alpha-quartz SiO2 (space group P3221), C on O's site next to Zr on Si's site, charge +1, spin 1/2, about C1 symmetry, nucleus: Zr with 5 O at 1.89 to 2.58 Å and 1 C at 2.13 Å, part of the defect, 2.13 Å from the atom with the most spin by DFT-HSE06 (remark: a lower, rearranged state exists; the isotropic part is numerically unsure by about 3 MHz; the isotropic part lacks core polarization) -> ⁹¹Zr principal hyperfine coupling constant of smallest magnitude 15.1 MHz, A(⁹¹Zr) principal value (middle in magnitude) 26.5 MHz, largest-magnitude principal value of the ⁹¹Zr hyperfine tensor 34.4 MHz
wurtzite GaN (space group P6₃mc), Li(Ga)–B(Ga) pair, charge -2, atom: B with 4 N at 1.55 to 1.71 Å, part of the defect by HSE06 ΔSCF on r²SCAN geometries (remark: such values missed their lab check, which had only other elements) -> ΔEB(B 1s) relative to B_Ga (q = 0) -1.01 eV
interstitial Ni in amorphous Ta₃N₅, εF = Eg/2, referenced to the VBM by r²SCAN+rVV10 on r²SCAN geometries (remark: not checked against measurements; a learned potential made the glass) -> stable charge state q 2 e
amorphous 2:1:3 indium-gallium-zinc oxide, O atom (bonded to 2 In and 2 Zn; 3.14 Å from the defect) at an O vacancy holding one H (charge +1; as H on metal; the missing O was bonded to 1 Ga and 3 Zn; nearest metals Zn at 1.8 Å, Zn at 2.0 Å, Zn at 2.3 Å, Ga at 2.9 Å and Zn at 3.4 Å) by DFT-r2SCAN (remark: such values missed their lab check; a learned potential made the glass) -> ¹⁷O quadrupole coupling constant (C_Q) 1.52 MHz, quadrupole asymmetry parameter η 0.22
Cu(iPr-amd) adsorbed on Al/Cu-terminated η2-CuAl(001) (axes b < c < a), iPr-amd: N,N'-diisopropylacetamidinate by detailed balance with unit sticking on rev-vdW-DF2 (remark: this method missed its lab check on binding energies) -> log10(k_des/s⁻¹) at 200 °C -24.9, log10(k_des/s⁻¹) at 300 °C -17.2, log10(k_des/s⁻¹) at 400 °C -11.7
gaseous HfF(OH)3, name: fluorotrihydroxohafnium by G0W0@ωB97X-D3(BJ)//ωB97X-D3(BJ) (remark: not checked against measurements) -> EB of occupied level 1 (numbered from the HOMO, degenerate levels grouped) 11.7 eV, EB of occupied level 2 (numbered from the HOMO, degenerate levels grouped) 12.0 eV, EB of occupied level 3 (numbered from the HOMO, degenerate levels grouped) 12.2 eV, EB of occupied level 4 (numbered from the HOMO, degenerate levels grouped) 12.7 eV, EB of occupied level 5 (numbered from the HOMO, degenerate levels grouped) 14.3 eV, EB of occupied level 6 (numbered from the HOMO, degenerate levels grouped) 14.8 eV
HfSSe/GaSe (top/bottom) heterobilayer, AbbA CbA, HfSSe layer sequence S-Hf-Se from below, atomic planes listed from the bottom, A/B/C for anions, layers strained to share one in-plane unit cell by HSE06-D3(BJ) on r²SCAN+rVV10 geometries (remark: not checked against measurements; sensitive to the layer spacing, which this method didn't relax) -> energy difference from the AbbA BaC stacking order -15.83 meV per unit cell
fluorinated bixbyite In₂O₃(111) at 10.1 F/nm², etch step *InF3 + *O + HF(g) + HF(g) → *InF3-F + *O-H + HF(g) (HF splitting its H-F bond over InF3 and O, with a second HF as the proton's relay), at a site with one In that starts bonded to O at 2.09, O at 2.17, O at 2.29, F at 2.11, F at 2.16 and F at 2.24 Å, 1.78 nm² cell by r²SCAN+rVV10 (remark: the saddle covers only a later part of the step; the surface has many forms, and lower ones may exist; charges from the smooth valence density) -> Bader charge of the reacting O atom at the transition state -1.25 e, Bader charge of the reacting In atom at the transition state 2.10 e
clean Ru(0001), ordered monolayer of the carboxylic acid C12H22O2 (R-COOH → RCOO* + ½ H2, R = undec-10-enyl), molecules packed at 3.97 per nm², 1 to a cell by rev-vdW-DF2 (remark: this kind of calculation missed its lab check) -> film thickness from the topmost atom of the uncoated substrate to the topmost atom of the monolayer, ignoring hydrogen 13.0 Å
amorphous oxide of In and Zn in the atomic ratio 5:1, In atom (bonded to 5 O; 3.96 Å from the defect) at an O vacancy (charge 0; the missing O was bonded to 3 In and 1 Zn; nearest metals In at 2.1 Å, Zn at 2.1 Å, In at 2.1 Å, In at 2.4 Å and In at 3.8 Å) by DFT-r2SCAN (remark: such values missed their lab check, which had only other elements; a learned potential made the glass; it may ionize in a larger cell) -> C_Q(¹¹⁵In) -204 MHz, quadrupole asymmetry parameter η 0.78
MgZn3Se4 (space group P-43m), P on Se's site, an ordered alloy, with the pure elements as reservoirs by rev-vdW-DF2 with HSE06 band edges (remark: not checked against measurements) -> formation energy (EF = Eg/2) 1.71 eV, lowest-formation-energy charge state at midgap -1 e
gas-phase ligand-exchange reaction CuI + SiH(CH₃)₃ → CuH + SiI(CH₃)₃ by ωB97X-D3(BJ) -> r_Cu–H (new bond in product 1) 1.49 Å, Mayer bond order of the new Cu-H bond in the first product 1.02, Hirshfeld partial charge on the Cu atom of the first product 0.20 e, d(Si–I) of the new bond in the second product 2.45 Å, Mayer bond order between the newly bonded Si and I atoms in the second product 1.06, Hirshfeld (stockholder) charge on the second product's Si atom 0.35 e
CoSi₂ (space group Fm3̄m), randomly distributed C interstitials, concentration of 2.9 per 100 lattice sites, starting from the MLIP-selected site by DFT-PBEsol (remark: the interstitials may not be on their most stable site; not fully relaxed) -> minimum C–C nearest-neighbor distance 3.05 Å, minimum interatomic distance r_min for C-Co pairs 1.86 Å, minimum interatomic distance r_min for C-Si pairs 1.85 Å, minimum Co–Co nearest-neighbor distance 2.65 Å, minimum interatomic distance r_min for Co-Si pairs 2.12 Å, minimum Si–Si nearest-neighbor distance 2.41 Å
HfO2/SiO2 on Si0.75Ge0.25(001) strained to Si, Si atom (bonded to 1 O at 1.64 Å, 1 S at 2.03 Å and 2 Ge at 2.43 to 2.44 Å; bonded to the added S; at the Si0.75Ge0.25/SiO2 interface at the channel's lower face) at a Si dangling bond (backed by two Ge and one O) with added S (charge -1; 0.9 Å into the amorphous SiO2 from the Si0.75Ge0.25/SiO2 interface at the channel's lower face) in a stack by DFT-HSE06 (remark: one small model of the interface; the alloy is an ordered stand-in) -> ground-state intrinsic atomic orbital charge q_IAO of Si 0.83 e
In-site-doped InSb (F-43m) with 2.3×10²⁰ Sn atoms per cm³ (1.56% of that sublattice), periodic impurity array (q = 0), undoped r2SCAN+rVV10 latt. params., w/o SOC by DFT-r2SCAN (remark: not checked against measurements) -> number of free electrons per dopant atom 1
amorphous In-Ga-Zn oxide (In:Ga:Zn = 3:2:1), O atom (bonded to 1 In, 1 Ga and 1 Zn; 3.45 Å from the defect) at interstitial H (charge -1; as a hydroxyl; nearest metals Ga at 2.6 Å, In at 2.7 Å, In at 2.8 Å, In at 3.0 Å and In at 3.4 Å) by HSE06 on r²SCAN geometries (remark: such values missed their lab check; a learned potential made the glass; it may ionize in a larger cell; metals trap two of the electrons, and in HSE06 such forms are almost never as stable as charge +1) -> ¹⁷O quadrupole coupling constant (C_Q) -5.77 MHz
homogeneous gas-phase silylation step Al(CH₃)₃ + Si₂Cl₆ → Al(SiCl₃)(CH₃)₂ + SiCl₃CH₃ by transition-state theory with Eckart tunneling on ωB97M-V//ωB97X-D3(BJ) (remark: not checked against measurements) -> log10 of the per-collision reaction probability at 100 °C in the high-pressure limit -19.2, log10 of the per-collision reaction probability at 200 °C in the high-pressure limit -16.4, log10 of the per-collision reaction probability at 300 °C in the high-pressure limit -14.6, log10 of the per-collision reaction probability at 400 °C in the high-pressure limit -13.3
N₂ adsorbed on H-terminated 4H-SiC(0001), with one H on each top Si atom, molecular adsorption, coverage 1.02 nm⁻² by r²SCAN+rVV10 -> total Bader charge summed over the adsorbate atoms, net of nuclear charge -0.01 e, shift in the local vacuum level above the surface upon adsorption -0.01 eV
reaction Al(CH3CH(CH2)CH3)(Cp)* → Al(Cp)* + CH3CH(CH2)CH3* on Al-terminated D023-ZrAl3(110) by rev-vdW-DF2 (remark: this method puts whole depositions too far uphill) -> ΔE_rxn (species adsorbed separately) -0.10 eV
zinc-blende GaAs (space group F-43m), Si on As's site next to Zn on Ga's site, charge -1, spin 1/2, about C3v symmetry, nucleus: As with 4 Ga at 2.45 to 2.48 Å, 3.95 Å from the atom with the most spin, mean of 3 alike by r²SCAN on HSE06 geometries (remark: the isotropic part lacks core polarization; in a test radical the isotropic part was over 25% off the all-electron value) -> A_iso(⁷⁵As) 39.3 MHz, b(⁷⁵As) (anisotropic hf term, A∥ = a + 2b) 16.3 MHz
bare Ge(100), with buckled dimers (p(2×2)), surface Ge atom (bonded to 3 Ge, and to C of the adsorbate; 0.5 Å below the adsorbate-free surface's top heavy atom) beside intact adsorbed hexafluoroacetylacetone (enol), coverage 0.78 per nm² by HSE06 ΔSCF on r²SCAN+rVV10 geometries (remark: its lab check passed, but had no case like this; a 3p hole stands in for the 3d one) -> binding energy Eb of the germanium 3d5/2 level with respect to the vacuum level of the surface without adsorbates (calibrated to one measured line) 33.86 eV, Ge 3d5/2 binding energy shift relative to the substrate peak 0.04 eV
m-HfO₂, V(O)–Ba(Hf) pair, O site with 3 Hf ligands, mean bond length 2.08 Å, net spin moment 1 μB when the charge is -1 and 0 μB when it is -2 by DFT-r2SCAN (remark: such energies were too low in their lab check) -> vertical absorption energy for exciting an electron from the defect at charge -2 to the conduction band 1.03 eV
Nb_Mo substitutional defect in the outermost plane of the stepped Mo(321) facet by RPBE on rescaled rev-vdW-DF2 geometries (remark: the same calculation in rev-vdW-DF2 missed its lab check on pure metals) -> Nb_Mo defect formation energy with chemical potentials from solid Nb and solid Mo -0.41 eV, segregation energy relative to the equivalent site 4.0 Å below the surface (negative if this site is favored) -0.04 eV
the gas-phase dissociative ionization e⁻ + La(NH2)(OEt)2 → La(NH2)(OEt)⁺ + OEt + 2 e⁻ by PBE0-D3(BJ)//ωB97X-D3(BJ) (remark: not checked against measurements; a structure keeps a stray imaginary mode) -> thermochemical threshold at 0 K 9.21 eV